When infinite-layer CaCuO2 is calculated with r²SCAN, the √⟨u_c²⟩ of Ca at 298 K is 0.076 Å, the rms displacement of Ca perpendicular to c at 298 K is 0.077 Å, the √⟨u_c²⟩ of Cu at 298 K is 0.088 Å, the rms displacement of Cu perpendicular to c at 298 K is 0.057 Å, the √⟨u_c²⟩ of O at 298 K is 0.106 Å and the rms displacement of O perpendicular to c at 298 K is 0.076 Å. We ran r2SCAN+U on NaHoNiWO6 (P21) and found that its rms displacement of O along the a axis at 298 K is 0.078 Å, its root-mean-square displacement of oxygen atoms along b at 298 K is 0.078 Å and its √⟨u_c²⟩ of O at 298 K is 0.078 Å. We ran r²SCAN on rhombohedral potassium fluoroboratoberyllate (R32, #155) and found that its √⟨u_c²⟩ of K at 298 K is 0.167 Å, its rms displacement of K perpendicular to c at 298 K is 0.131 Å, its √⟨u_c²⟩ of Be at 298 K is 0.129 Å, its rms displacement of Be perpendicular to c at 298 K is 0.076 Å, its √⟨u_c²⟩ of B at 298 K is 0.132 Å and its rms displacement of B perpendicular to c at 298 K is 0.063 Å. We ran r²SCAN on tetragonal K2Na(NH2)3 (P42/m, #84) and found that its √⟨u_c²⟩ of H at 298 K is 0.250 Å and its rms displacement of H perpendicular to c at 298 K is 0.249 Å.